Relaxed structures from a DFT study of B on S's site in Ge4Se3S (P-1)

They can include metastable forms and reference structures, such as a clean host or a free molecule. Learned potentials proposed many of the starting structures, and made any amorphous part.

A periodic cell (BGe72S17Se54, charge +2, atomic moments summing to 0.7 μB), relaxed in r2SCAN+rVV10:
144
Lattice="7.2487 8.5952 -10.8559 7.1351 8.7137 10.8612 10.3895 -8.62 10.8881" pbc="T T T"
S 5.525 6.358 -7.075
Se 7.966 9.16 -6.986
Ge 7.888 6.586 -6.745
Ge 7.692 4.498 -4.365
Ge 10.147 7.538 -4.245
Se 9.124 10.895 -3.991
Se 10.159 5.007 -3.862
S 12.453 7.967 -3.788
Ge 7.243 7.599 -2.487
Se 7.061 5.343 -1.806
Se 4.724 2.305 -1.683
Se 9.446 8.023 -1.695
Se 11.871 10.871 -1.671
Se 10.627 2.128 -1.638
Se 13.02 5.061 -1.614
Ge 2.2 1.909 -1.481
Ge 4.517 4.877 -1.518
Ge 9.334 10.584 -1.454
Ge 11.766 13.417 -1.455
Ge 8.104 1.797 -1.422
Ge 13.939 1.841 -1.418
Ge 12.845 7.594 -1.406
Ge 10.525 4.665 -1.329
Ge 6.066 1.075 1.325
Ge 17.743 1.074 1.347
Ge 15.626 12.583 1.348
Ge 11.935 1.063 1.353
Ge 8.499 3.936 1.423
Ge 14.346 3.944 1.392
Ge 10.844 6.822 1.37
Ge 16.716 6.811 1.356
Ge 13.273 9.678 1.424
Se 3.551 0.683 1.62
Se 9.433 0.689 1.621
Se 5.973 3.613 1.602
Se 11.83 3.599 1.629
Se 8.34 6.465 1.61
Se 14.201 6.472 1.618
Se 10.749 9.358 1.624
Se 13.127 12.226 1.612
Se 15.293 0.679 1.719
Se 16.636 9.344 1.668
Se 15.571 15.12 1.656
Se 17.722 3.548 1.772
S 4.137 -2.208 3.82
S 10.012 -2.22 3.791
Se 6.463 0.731 3.834
S 3.107 3.535 3.772
S 8.92 3.561 3.787
S 14.733 3.591 3.803
Se 5.386 6.512 3.848
S 7.843 9.339 3.801
S 13.699 9.331 3.797
Se 10.159 12.26 3.84
Se 12.316 0.727 3.87
Se 11.252 6.5 3.861
Se 17.114 6.501 3.886
Se 16.06 12.239 3.874
Ge 6.536 -1.824 4.143
Ge 3.309 1.139 4.104
Ge 8.991 1.139 4.11
Ge 11.296 3.946 4.128
Ge 5.49 3.966 4.092
Ge 7.917 6.911 4.099
Ge 13.767 6.905 4.113
Ge 19.66 6.887 4.14
Ge 10.224 9.704 4.117
Ge 12.668 12.637 4.106
Ge 12.391 -1.846 4.166
Ge 14.789 1.177 4.172
Ge 17.059 3.96 4.214
Ge 16.076 9.668 4.151
Ge 17.297 1.581 5.954
Ge 6.219 -3.974 6.739
Ge 12.119 -3.876 6.73
Ge 8.621 -1.002 6.738
Ge 5.139 1.815 6.707
Ge 7.588 4.787 6.711
Ge 13.426 4.76 6.724
Ge 19.385 4.821 6.665
Ge 9.899 7.601 6.746
Ge 15.788 7.574 6.743
Ge 18.287 10.526 6.726
Ge 12.368 10.586 6.719
Ge 14.553 -0.53 6.821
Ge 10.968 1.795 6.761
Se 14.605 -3.322 6.94
Se 8.726 -3.554 7.02
Se 7.64 2.229 7.024
S 15.829 5.1 6.983
Se 12.421 8.042 7.012
Se 18.31 7.968 7.022
S 10.988 -0.626 7.098
Se 13.494 2.201 7.096
S 9.963 5.166 7.068
S 21.728 5.192 7.058
S 14.784 10.863 7.06
S 20.666 10.91 7.074
B 16.446 0.337 7.465
Se 16.435 1.707 9.056
Se 11.634 -3.522 9.242
Se 8.085 -0.639 9.227
Se 10.546 2.256 9.244
Ge 16.324 4.453 9.218
Se 18.785 5.042 9.157
Se 7.04 5.146 9.194
Se 12.928 5.152 9.205
Se 15.352 7.98 9.246
Se 9.47 8.065 9.23
Se 9.231 -6.43 9.255
Se 13.85 -0.648 9.265
Se 21.202 8.011 9.269
Ge 10.402 4.806 9.428
Ge 9.132 -3.9 9.51
Ge 11.363 -0.998 9.462
Ge 8.02 1.899 9.513
Ge 18.69 7.613 9.518
Ge 6.959 7.686 9.479
Ge 12.823 7.684 9.499
Ge 13.917 1.824 9.621
Ge 15.364 -1.784 12.24
Ge 14.283 4.005 12.24
Ge 20.156 3.986 12.232
Ge 13.01 -4.71 12.31
Ge 11.914 1.085 12.318
Ge 17.806 1.063 12.328
Ge 10.863 6.849 12.308
Ge 22.596 6.84 12.31
Ge 16.71 6.859 12.292
Se 12.848 -2.176 12.512
Se 15.267 0.76 12.538
Se 11.761 3.631 12.496
Se 17.648 3.61 12.47
Se 20.081 6.523 12.531
Se 14.18 6.551 12.526
S 12.348 0.717 14.681
Se 14.684 3.669 14.739
Ge 14.736 1.115 15.02
Ge 11.362 4.064 14.986
Ge 17.214 4.064 14.971
Ge 14.419 -0.972 17.625
Ge 16.929 1.97 17.616
Se 16.942 -0.591 17.879
S 19.309 2.363 17.916

A periodic cell (BGe32S7Se24, charge +3), relaxed in HSE06:
64
Lattice="-11.7588 0.0165 -0.0215 3.5389 -2.9523 -10.8487 -3.7098 -11.5476 0.0072" pbc="T T T"
Ge -5.96 -13.393 -9.583
Ge -6.893 -7.606 -9.568
Ge -11.793 -13.464 -9.497
Ge -3.439 -10.645 -9.452
Ge -4.608 -4.718 -9.458
Ge -9.335 -10.712 -9.41
Ge -1.112 -7.557 -9.424
Ge 1.321 -4.771 -9.384
Se -5.978 -10.87 -9.253
Se -3.525 -8.053 -9.31
Se -8.453 -13.776 -9.188
Se -2.541 -13.826 -9.221
Se -0.106 -10.946 -9.198
Se -9.385 -8.116 -9.155
Se -7.101 -5.107 -9.194
Se -1.216 -5.089 -9.208
S -8.89 -10.925 -7.067
S -3.021 -10.931 -7.088
Se -6.523 -8.012 -7.072
Se -1.801 -2.185 -7.075
Se -0.69 -8.004 -7.04
S -4.078 -5.164 -7.025
S -10.008 -5.102 -7.039
Se -7.697 -2.227 -6.979
Ge -6.48 -10.572 -6.759
Ge -1.73 -4.693 -6.759
Ge -8.874 -13.324 -6.689
Ge -2.978 -13.344 -6.705
Ge -0.64 -10.605 -6.718
Ge -4.003 -7.613 -6.746
Ge -7.616 -4.748 -6.741
Ge -10.011 -7.451 -6.591
Ge -5.008 -4.212 -4.591
Ge -7.824 -7.053 -4.364
Ge -0.324 -3.927 -4.321
Ge -4.454 -9.747 -4.154
Ge -2.188 -6.959 -4.161
Ge -3.048 -1.304 -4.175
Ge -10.372 -9.757 -4.131
Se -11.487 -6.371 -3.958
Ge -9.077 -1.434 -3.957
Se -5.313 -6.666 -3.913
Se -10.334 -12.303 -3.78
Se -4.294 -12.267 -3.812
S -7.96 -9.398 -3.813
S -2.068 -9.333 -3.782
S -2.757 -3.696 -3.727
B -9.515 -2.668 -2.148
Se -8.415 -6.309 -1.869
Se -5.759 -3.595 -1.827
Se -11.361 -3.455 -1.842
Se -4.983 -9.444 -1.665
Se -10.879 -9.155 -1.668
Se -3.566 -0.738 -1.684
Ge -8.05 -3.969 -1.606
Se -2.486 -6.688 -1.527
Ge -10.948 -6.611 -1.473
Se -9.502 -0.737 -1.451
Ge -7.484 -9.777 -1.442
Ge -13.387 -9.321 -1.436
Ge -5.039 -6.944 -1.356
Ge -6.022 -1.101 -1.345
Ge -0.296 -1.028 -1.31
Ge -2.548 -4.413 -0.311

A periodic cell (BGe32S7Se24, charge +2, net moment 1 μB), relaxed in HSE06 with forces of up to 0.14 eV/Å left:
64
Lattice="-11.7588 0.0165 -0.0215 3.5389 -2.9523 -10.8487 -3.7098 -11.5476 0.0072" pbc="T T T"
Ge 1.092 -4.599 -10.218
Ge -5.852 -13.43 -9.562
Ge -11.673 -13.304 -9.565
Ge -3.404 -10.689 -9.47
Ge -0.917 -7.652 -9.463
Ge -9.335 -10.327 -9.415
Ge -7.057 -7.578 -9.415
Ge -4.553 -4.77 -9.404
Se -1.211 -5.123 -9.29
Se -8.323 -13.803 -9.228
Se -2.424 -13.763 -9.209
Se -5.932 -10.907 -9.242
Se -3.469 -8.124 -9.168
Se -7.073 -5.061 -9.153
Se -0.064 -10.815 -9.123
Se -9.48 -7.844 -9.031
S -8.818 -10.846 -7.052
Se -7.485 -2.108 -7.057
S -2.986 -11.054 -7.037
Se -6.535 -7.949 -6.955
S -4.02 -5.139 -7.044
Se -1.727 -2.247 -7.023
Ge -3.037 -13.395 -6.859
Se -0.759 -7.907 -6.918
Ge -1.623 -4.81 -6.766
Ge -8.72 -13.218 -6.716
Ge -6.452 -10.499 -6.738
Ge -7.321 -4.605 -6.65
Ge -12.377 -10.505 -6.607
Ge -4.049 -7.508 -6.613
S -9.726 -4.646 -6.559
Ge -10.141 -7.23 -6.085
B -10.097 -3.202 -5.385
Ge -9.061 -1.316 -4.638
Ge -10.114 -9.871 -4.183
Ge 0.018 -3.957 -4.195
Ge -4.376 -9.762 -4.1
Ge -7.811 -7.017 -4.095
Ge -2.086 -6.995 -4.128
Ge -3.142 -1.227 -4.106
Ge -5.475 -3.978 -4.02
Se -10.158 -12.408 -3.887
Se -4.337 -12.322 -3.866
S -1.981 -9.39 -3.837
Se -5.335 -6.54 -3.81
Se -11.329 -6.41 -3.842
S -7.751 -9.415 -3.746
S -3.099 -3.602 -3.716
Se -9.407 -0.892 -1.988
Se -11.756 -3.613 -1.758
Se -10.725 -9.45 -1.736
Se -4.846 -9.401 -1.59
Se -8.298 -6.563 -1.587
Se -2.413 -6.515 -1.603
Se -3.62 -0.664 -1.575
Ge -13.229 -9.919 -1.539
Se -5.896 -3.647 -1.508
Ge -7.376 -9.631 -1.356
Ge -2.512 -4.009 -1.365
Ge -0.072 -1.118 -1.432
Ge -4.913 -6.879 -1.287
Ge -6.185 -1.123 -1.347
Ge -10.758 -6.948 -1.239
Ge -8.179 -4.234 -0.517

A periodic cell (BGe32S7Se24, charge +1), relaxed in HSE06:
64
Lattice="-11.7588 0.0165 -0.0215 3.5389 -2.9523 -10.8487 -3.7098 -11.5476 0.0072" pbc="T T T"
Ge -11.83 -13.373 -9.547
Ge -5.89 -13.431 -9.497
Ge -6.987 -7.687 -9.49
Ge -9.333 -10.587 -9.424
Ge -3.437 -10.542 -9.377
Ge -1.105 -7.635 -9.432
Ge -4.496 -4.832 -9.37
Ge 1.323 -4.793 -9.4
Se -8.391 -13.836 -9.208
Se -2.532 -13.788 -9.179
Se -5.956 -10.899 -9.217
Se -9.481 -8.057 -9.181
Se -3.602 -8.014 -9.169
Se -7.039 -5.152 -9.198
Se -1.19 -5.109 -9.154
Se -0.103 -10.908 -9.146
S -8.846 -10.958 -7.066
S -9.942 -5.138 -7.072
S -3.029 -10.912 -7.005
Se -6.539 -8.009 -6.982
S -4.087 -5.136 -6.996
Se -7.566 -2.327 -6.968
Se -1.765 -2.193 -6.993
Se -0.692 -7.935 -6.931
Ge -7.564 -4.871 -6.75
Ge -8.714 -13.353 -6.719
Ge -2.974 -13.31 -6.695
Ge -6.467 -10.564 -6.724
Ge -4.007 -7.558 -6.683
Ge -9.94 -7.538 -6.694
Ge -0.664 -10.504 -6.631
Ge -1.685 -4.741 -6.645
Ge -8.649 -1.325 -4.779
Ge -7.795 -7.012 -4.332
Ge -10.184 -9.699 -4.171
Ge -1.936 -6.881 -4.163
Ge -5.367 -4.009 -4.195
Ge -4.312 -9.766 -4.118
Ge -3.118 -1.168 -4.09
Ge 0.419 -3.493 -3.967
Se -10.06 -12.236 -3.896
S -1.92 -9.381 -3.888
Se -11.237 -6.32 -3.889
S -7.803 -9.361 -3.794
Se -5.331 -6.533 -3.817
Se -4.314 -12.328 -3.722
S -3.06 -3.596 -3.743
B -9.434 -2.65 -3.303
Ge -8.285 -3.96 -2.301
Se -8.407 -6.265 -1.767
Se -9.461 -1.17 -1.801
Ge -13.226 -9.944 -1.667
Se -10.768 -9.35 -1.701
Se -4.838 -9.401 -1.615
Se -2.435 -6.532 -1.621
Se -6.048 -3.542 -1.631
Se -3.589 -0.66 -1.593
Ge -10.951 -6.749 -1.466
Se -12.017 -3.583 -1.532
Ge -7.371 -9.685 -1.414
Ge -2.718 -4.007 -1.359
Ge -6.135 -0.975 -1.382
Ge -4.918 -6.893 -1.298
Ge -0.195 -1.123 -1.201

A periodic cell (BGe32S7Se24, net moment 1 μB), relaxed in HSE06:
64
Lattice="-11.7588 0.0165 -0.0215 3.5389 -2.9523 -10.8487 -3.7098 -11.5476 0.0072" pbc="T T T"
Ge -6.958 -7.688 -9.573
Ge -11.819 -13.388 -9.526
Ge -5.878 -13.444 -9.515
Ge -1.088 -7.641 -9.463
Ge -4.501 -4.85 -9.46
Ge -9.336 -10.583 -9.434
Ge -3.423 -10.556 -9.395
Ge 1.346 -4.798 -9.404
Se -7.033 -5.153 -9.257
Se -8.382 -13.844 -9.248
Se -5.947 -10.91 -9.235
Se -9.458 -8.056 -9.205
Se -3.587 -8.028 -9.188
Se -1.167 -5.111 -9.163
Se -2.516 -13.804 -9.15
Se -0.094 -10.927 -9.12
S -8.83 -10.981 -7.089
Se -6.538 -8.011 -7.054
S -9.898 -5.163 -7.087
S -4.091 -5.151 -7.069
S -3.026 -10.914 -7.011
Se -0.68 -7.943 -6.954
Se -7.525 -2.357 -6.983
Se -1.756 -2.202 -7.008
Ge -7.503 -4.919 -6.781
Ge -4.974 -1.836 -6.754
Ge -6.459 -10.551 -6.75
Ge -9.919 -7.559 -6.698
Ge -4.026 -7.555 -6.705
Ge -1.707 -4.749 -6.663
Ge -2.965 -13.312 -6.649
Ge -0.663 -10.516 -6.604
Ge -8.612 -1.41 -4.728
Ge -10.184 -9.711 -4.188
Ge -7.886 -6.94 -4.178
Ge -1.945 -6.856 -4.152
Ge -4.346 -9.745 -4.134
Ge -5.465 -3.956 -4.096
Ge -3.126 -1.169 -4.127
Ge -11.246 -3.503 -3.962
Se -10.046 -12.235 -3.89
S -1.949 -9.351 -3.895
Se -11.232 -6.301 -3.871
Se -4.327 -12.297 -3.77
S -7.819 -9.34 -3.807
Se -5.386 -6.498 -3.818
S -3.097 -3.587 -3.775
B -9.339 -2.719 -3.253
Se -9.5 -1.059 -1.871
Ge -13.245 -9.9 -1.667
Se -10.777 -9.357 -1.723
Se -8.384 -6.374 -1.733
Ge -8.496 -3.854 -1.667
Se -4.86 -9.373 -1.632
Se -2.461 -6.507 -1.632
Se -6.016 -3.562 -1.622
Se -12.036 -3.538 -1.558
Se -3.572 -0.672 -1.628
Ge -7.389 -9.69 -1.435
Ge -10.886 -6.783 -1.439
Ge -2.746 -3.971 -1.401
Ge -6.1 -1.036 -1.364
Ge -4.95 -6.86 -1.327
Ge -0.219 -1.072 -1.251

A periodic cell (BGe32S7Se24, charge -1), relaxed in HSE06:
64
Lattice="-11.7588 0.0165 -0.0215 3.5389 -2.9523 -10.8487 -3.7098 -11.5476 0.0072" pbc="T T T"
Ge -6.968 -7.586 -9.67
Ge -4.561 -4.797 -9.554
Ge -11.765 -13.482 -9.458
Ge -5.885 -13.44 -9.516
Ge -9.319 -10.527 -9.45
Ge -1.055 -7.685 -9.5
Ge -3.409 -10.592 -9.408
Se -7.043 -5.111 -9.336
Ge 1.43 -4.796 -9.304
Se -8.387 -13.795 -9.232
Se -2.489 -13.821 -9.151
Se -0.062 -10.952 -9.17
Se -5.931 -10.913 -9.241
Se -3.558 -8.058 -9.242
Se -9.471 -7.984 -9.24
Se -1.099 -5.152 -9.236
S -4.084 -5.156 -7.155
S -8.851 -10.905 -7.097
Se -6.532 -7.946 -7.122
S -2.991 -10.933 -7.038
Se -0.646 -8.007 -7.004
Se -1.752 -2.239 -7.027
S -10.061 -5.11 -6.93
Se -7.649 -2.138 -6.938
Ge -6.469 -10.467 -6.76
Ge -4.029 -7.54 -6.773
Ge -8.821 -13.325 -6.73
Ge -12.363 -10.544 -6.689
Ge -9.887 -7.512 -6.731
Ge -1.706 -4.796 -6.747
Ge -2.956 -13.342 -6.628
Ge -8.083 -4.322 -5.666
Ge -7.864 -6.956 -4.277
Ge -4.305 -9.863 -4.167
Ge -10.252 -9.727 -4.176
Ge -2.052 -6.962 -4.153
Ge -5.404 -3.968 -4.184
Ge -2.96 -1.188 -4.188
Ge -11.118 -3.993 -4.128
Ge -8.88 -1.392 -4.091
B -9.067 -3.494 -4.008
Se -10.196 -12.275 -3.874
S -7.863 -9.393 -3.879
Se -11.294 -6.488 -3.878
Se -5.383 -6.5 -3.876
S -1.936 -9.375 -3.796
S -2.998 -3.605 -3.835
Se -4.207 -12.343 -3.729
Ge -8.645 -3.797 -1.85
Se -8.368 -6.354 -1.825
Se -6.048 -3.59 -1.754
Se -10.733 -9.359 -1.682
Se -4.896 -9.389 -1.692
Se -2.503 -6.483 -1.651
Se -11.809 -3.7 -1.665
Se -9.3 -0.718 -1.66
Se -3.529 -0.694 -1.705
Ge -13.239 -9.711 -1.46
Ge -7.405 -9.716 -1.514
Ge -2.603 -3.938 -1.474
Ge -5.002 -6.875 -1.368
Ge -10.803 -6.811 -1.377
Ge -6.015 -1.094 -1.36
Ge -11.69 -1.258 -0.984

A periodic cell (BGe32S7Se24, charge -2, net moment 1 μB), relaxed in HSE06:
64
Lattice="-11.7588 0.0165 -0.0215 3.5389 -2.9523 -10.8487 -3.7098 -11.5476 0.0072" pbc="T T T"
Ge -6.978 -7.584 -9.703
Ge -4.561 -4.801 -9.577
Ge -11.753 -13.469 -9.454
Ge -5.88 -13.449 -9.522
Ge -9.321 -10.519 -9.462
Ge -1.055 -7.691 -9.509
Ge -3.406 -10.6 -9.414
Se -1.112 -5.159 -9.253
Se -7.047 -5.11 -9.34
Ge 1.424 -4.809 -9.297
Se -8.378 -13.803 -9.229
Se -5.925 -10.92 -9.238
Se -0.068 -10.934 -9.202
Se -3.556 -8.073 -9.241
Se -9.476 -7.984 -9.238
Se -2.473 -13.83 -9.137
S -4.079 -5.163 -7.174
S -8.844 -10.892 -7.103
Se -6.535 -7.939 -7.143
S -2.981 -10.941 -7.04
Se -0.659 -8.02 -7.012
Se -1.743 -2.248 -7.035
Se -7.628 -2.105 -6.953
S -10.089 -5.122 -6.945
Ge -6.47 -10.451 -6.764
Ge -4.037 -7.538 -6.774
Ge -1.692 -4.806 -6.757
Ge -8.821 -13.31 -6.718
Ge -12.35 -10.567 -6.699
Ge -9.906 -7.504 -6.717
Ge -2.96 -13.341 -6.605
Ge -8.058 -4.333 -5.622
Ge -4.302 -9.858 -4.17
Ge -10.234 -9.765 -4.164
Ge -2.018 -6.969 -4.156
Ge -7.895 -6.942 -4.188
Ge -11.115 -3.945 -4.18
Ge -8.956 -1.382 -4.177
Ge -2.987 -1.167 -4.175
Ge -5.442 -3.94 -4.117
B -9.056 -3.489 -3.976
Se -10.173 -12.292 -3.882
S -7.847 -9.388 -3.866
Se -11.276 -6.511 -3.888
Se -5.401 -6.483 -3.861
Se -4.223 -12.336 -3.751
S -1.935 -9.378 -3.796
S -3.028 -3.582 -3.833
Ge -8.639 -3.815 -1.899
Se -10.732 -9.383 -1.673
Se -4.881 -9.383 -1.691
Se -2.492 -6.463 -1.664
Se -8.361 -6.392 -1.75
Se -11.814 -3.693 -1.672
Se -6.039 -3.589 -1.695
Se -9.31 -0.716 -1.672
Se -3.52 -0.69 -1.688
Ge -13.244 -9.74 -1.459
Ge -7.392 -9.715 -1.503
Ge -2.594 -3.915 -1.478
Ge -4.982 -6.869 -1.365
Ge -10.815 -6.834 -1.401
Ge -6.024 -1.079 -1.387
Ge -11.672 -1.267 -0.947

A periodic cell (BGe32S7Se24, charge -3), relaxed in HSE06:
64
Lattice="-11.7588 0.0165 -0.0215 3.5389 -2.9523 -10.8487 -3.7098 -11.5476 0.0072" pbc="T T T"
Ge -7.003 -7.525 -9.733
Ge -4.603 -4.8 -9.575
Ge -11.707 -13.47 -9.466
Ge -5.877 -13.462 -9.518
Ge -9.33 -10.495 -9.476
Ge -1.055 -7.711 -9.495
Ge -3.405 -10.608 -9.414
Se -1.131 -5.184 -9.276
Se -7.067 -5.083 -9.303
Ge 1.423 -4.855 -9.301
Se -2.438 -13.856 -9.17
Se -8.372 -13.796 -9.216
Se -5.922 -10.934 -9.231
Se -0.073 -10.924 -9.239
Se -3.554 -8.091 -9.22
Se -9.492 -7.968 -9.239
Se -6.543 -7.934 -7.153
S -4.062 -5.178 -7.181
S -2.95 -10.995 -7.05
S -8.837 -10.866 -7.111
Se -0.679 -8.05 -7.002
S -10.148 -5.135 -6.97
Se -1.711 -2.27 -7.042
Se -7.606 -2.055 -6.975
Ge -6.471 -10.428 -6.766
Ge -4.051 -7.538 -6.76
Ge -1.66 -4.831 -6.772
Ge -8.828 -13.273 -6.71
Ge -12.319 -10.638 -6.702
Ge -9.941 -7.492 -6.708
Ge 0.789 -1.846 -6.675
Ge -8.031 -4.346 -5.542
Ge -9.038 -1.379 -4.255
Ge -1.989 -6.957 -4.161
Ge -11.125 -3.885 -4.233
Ge -10.217 -9.795 -4.144
Ge -4.31 -9.822 -4.141
Ge -7.926 -6.914 -4.105
Ge -3.062 -1.128 -4.134
Ge -5.515 -3.91 -4.035
B -9.068 -3.466 -3.96
Se -10.137 -12.307 -3.875
Se -11.263 -6.54 -3.886
S -7.835 -9.372 -3.843
S -1.951 -9.356 -3.776
Se -5.428 -6.457 -3.834
S -3.096 -3.531 -3.814
Se -4.257 -12.317 -3.741
Ge -8.649 -3.824 -1.941
Se -10.734 -9.4 -1.657
Se -4.878 -9.354 -1.671
Se -8.359 -6.411 -1.676
Se -2.484 -6.425 -1.671
Se -11.847 -3.641 -1.692
Se -9.358 -0.696 -1.703
Se -6.06 -3.58 -1.621
Se -3.524 -0.674 -1.643
Ge -7.394 -9.695 -1.482
Ge -2.611 -3.881 -1.467
Ge -13.255 -9.745 -1.445
Ge -10.83 -6.85 -1.414
Ge -6.048 -1.06 -1.389
Ge -4.964 -6.834 -1.348
Ge -0.002 -1.2 -1.099

A periodic cell (BGe32S7Se24, charge -1, net moment 2 μB), relaxed in HSE06:
64
Lattice="-11.7588 0.0165 -0.0215 3.5389 -2.9523 -10.8487 -3.7098 -11.5476 0.0072" pbc="T T T"
Ge -6.964 -7.596 -9.638
Ge -11.774 -13.47 -9.482
Ge -5.891 -13.447 -9.519
Ge -9.315 -10.537 -9.46
Ge -1.051 -7.682 -9.497
Ge -4.563 -4.797 -9.537
Ge -3.407 -10.593 -9.403
Se -7.053 -5.112 -9.339
Ge 1.413 -4.796 -9.32
Se -8.392 -13.801 -9.233
Se -5.928 -10.918 -9.231
Se -0.066 -10.942 -9.2
Se -3.549 -8.064 -9.23
Se -9.462 -7.994 -9.241
Se -1.115 -5.152 -9.245
Se -2.495 -13.821 -9.148
S -8.848 -10.901 -7.098
Se -6.531 -7.934 -7.107
S -4.096 -5.154 -7.148
S -2.987 -10.93 -7.032
Se -0.64 -8.01 -7.002
Se -1.765 -2.237 -7.029
Se -7.637 -2.12 -6.965
S -10.072 -5.12 -6.947
Ge -6.472 -10.461 -6.76
Ge -4.028 -7.535 -6.765
Ge -1.706 -4.793 -6.752
Ge -8.81 -13.315 -6.717
Ge -12.352 -10.559 -6.698
Ge -9.887 -7.526 -6.721
Ge -2.981 -13.326 -6.623
Ge -8.086 -4.32 -5.719
Ge -11.17 -3.964 -4.25
Ge -8.956 -1.337 -4.261
Ge -4.303 -9.857 -4.155
Ge -1.995 -6.996 -4.158
Ge -7.883 -6.937 -4.165
Ge -3.021 -1.15 -4.15
Ge -10.246 -9.743 -4.15
Ge -5.43 -3.944 -4.101
B -9.092 -3.466 -4.047
Se -10.167 -12.282 -3.885
Se -11.248 -6.535 -3.89
S -1.926 -9.405 -3.789
S -7.852 -9.332 -3.827
Se -5.389 -6.486 -3.83
S -3.062 -3.575 -3.795
Se -4.254 -12.341 -3.742
Ge -8.508 -3.906 -2.102
Se -10.736 -9.376 -1.658
Se -4.866 -9.387 -1.669
Se -2.458 -6.483 -1.656
Se -8.367 -6.377 -1.695
Se -11.766 -3.702 -1.725
Se -6.052 -3.561 -1.654
Se -9.307 -0.78 -1.73
Se -3.55 -0.67 -1.664
Ge -13.242 -9.79 -1.453
Ge -7.378 -9.698 -1.457
Ge -10.861 -6.821 -1.389
Ge -2.542 -3.945 -1.443
Ge -6.063 -1.016 -1.38
Ge -4.946 -6.88 -1.328
Ge -11.671 -1.282 -0.999

A periodic cell (BGe32S7Se24, charge +1, net moment 2 μB), relaxed in HSE06:
64
Lattice="-11.7588 0.0165 -0.0215 3.5389 -2.9523 -10.8487 -3.7098 -11.5476 0.0072" pbc="T T T"
Ge -6.957 -7.689 -9.555
Ge -11.814 -13.38 -9.52
Ge -5.881 -13.448 -9.518
Ge -1.09 -7.667 -9.469
Ge -4.509 -4.848 -9.468
Ge -9.326 -10.598 -9.425
Ge -3.439 -10.565 -9.421
Ge 1.351 -4.804 -9.403
Se -8.382 -13.844 -9.236
Se -2.517 -13.802 -9.188
Se -5.956 -10.918 -9.24
Se -9.463 -8.072 -9.195
Se -3.589 -8.04 -9.2
Se -7.033 -5.156 -9.24
Se -1.168 -5.132 -9.198
Se -0.089 -10.923 -9.08
S -8.826 -10.978 -7.079
S -9.915 -5.155 -7.081
S -4.096 -5.168 -7.078
S -3.049 -10.913 -7.022
Se -6.534 -8.014 -7.042
Se -0.678 -7.956 -6.954
Se -7.525 -2.37 -6.975
Se -1.756 -2.218 -7.012
Ge -6.453 -10.559 -6.751
Ge -7.52 -4.935 -6.771
Ge -2.962 -13.303 -6.718
Ge -9.915 -7.555 -6.709
Ge -4.023 -7.574 -6.719
Ge -1.721 -4.787 -6.723
Ge -4.966 -1.831 -6.747
Ge -0.7 -10.509 -6.599
Ge -8.591 -1.388 -4.8
Ge -10.165 -9.716 -4.235
Ge -7.873 -6.947 -4.199
Ge -1.997 -6.822 -4.162
Ge -4.362 -9.764 -4.143
Ge -5.444 -3.989 -4.136
Ge -3.13 -1.191 -4.127
Se -10.054 -12.236 -3.92
S -1.97 -9.323 -3.911
Se -11.252 -6.193 -3.879
S -7.811 -9.345 -3.823
Se -5.369 -6.525 -3.828
S -3.074 -3.612 -3.778
Ge -11.16 -3.543 -3.759
Se -4.347 -12.341 -3.741
B -9.243 -2.629 -3.179
Se -9.484 -1.02 -1.851
Se -10.789 -9.307 -1.783
Se -8.38 -6.373 -1.752
Ge -13.257 -9.819 -1.676
Se -6.006 -3.562 -1.662
Se -4.872 -9.386 -1.644
Se -2.463 -6.517 -1.63
Se -3.598 -0.68 -1.636
Ge -8.487 -3.851 -1.544
Ge -7.404 -9.694 -1.444
Ge -10.871 -6.75 -1.427
Ge -2.771 -3.99 -1.399
Se -12.031 -3.538 -1.446
Ge -6.113 -1.038 -1.385
Ge -4.965 -6.874 -1.334
Ge -0.213 -1.052 -1.223

A periodic cell (BGe32S7Se24, charge +1), relaxed in HSE06 with forces of up to 0.14 eV/Å left:
64
Lattice="-11.7588 0.0165 -0.0215 3.5389 -2.9523 -10.8487 -3.7098 -11.5476 0.0072" pbc="T T T"
Ge -11.823 -13.399 -9.531
Ge -5.89 -13.435 -9.497
Ge -6.986 -7.691 -9.508
Ge -9.328 -10.6 -9.438
Ge -3.436 -10.556 -9.384
Ge -1.106 -7.654 -9.435
Ge -4.501 -4.835 -9.386
Ge 1.326 -4.819 -9.398
Se -8.392 -13.836 -9.206
Se -2.524 -13.816 -9.18
Se -5.958 -10.903 -9.222
Se -0.096 -10.928 -9.16
Se -9.481 -8.068 -9.202
Se -3.605 -8.03 -9.174
Se -7.041 -5.156 -9.201
Se -1.185 -5.129 -9.152
S -8.849 -10.962 -7.079
S -9.946 -5.162 -7.07
S -3.02 -10.925 -7.016
Se -6.542 -8.01 -6.997
S -4.093 -5.142 -7.012
Se -7.568 -2.33 -6.954
Se -1.76 -2.203 -6.995
Se -0.685 -7.963 -6.941
Ge -7.569 -4.885 -6.75
Ge -8.718 -13.352 -6.714
Ge -2.971 -13.323 -6.707
Ge -6.469 -10.561 -6.734
Ge -0.653 -10.527 -6.656
Ge -9.928 -7.565 -6.708
Ge -4.016 -7.561 -6.687
Ge -1.696 -4.75 -6.65
Ge -8.625 -1.33 -4.771
Ge -7.807 -6.989 -4.31
Ge -10.186 -9.678 -4.167
Ge -1.931 -6.893 -4.166
Ge -5.382 -3.989 -4.162
Ge -4.305 -9.763 -4.117
Ge -3.119 -1.157 -4.084
Ge 0.424 -3.444 -3.973
Se -10.055 -12.223 -3.894
S -1.921 -9.386 -3.874
Se -11.242 -6.333 -3.901
S -7.811 -9.341 -3.784
Se -5.341 -6.518 -3.815
Se -4.315 -12.328 -3.708
S -3.069 -3.58 -3.736
B -9.437 -2.62 -3.29
Ge -8.315 -3.936 -2.261
Se -8.418 -6.272 -1.768
Se -9.456 -1.124 -1.794
Se -10.756 -9.342 -1.695
Ge -13.217 -9.923 -1.645
Se -4.834 -9.391 -1.621
Se -2.443 -6.525 -1.629
Se -6.051 -3.523 -1.615
Se -3.587 -0.653 -1.589
Ge -10.96 -6.739 -1.479
Se -12.014 -3.575 -1.542
Ge -7.363 -9.679 -1.41
Ge -2.714 -4.004 -1.357
Ge -6.13 -0.954 -1.377
Ge -4.922 -6.885 -1.302
Ge -0.19 -1.116 -1.182
